Simulation summary

* trigonal Li$_{18}$Si$_{3}$Ge$_{5}$ (#156): PBE ΔH$_{f}$ -0.3 eV atom⁻¹
* Ga2SeS (P-3m1), sheet, 3 layers: PBE+D3(BJ) (remark: doubtful) electron affinity χ 4.1 eV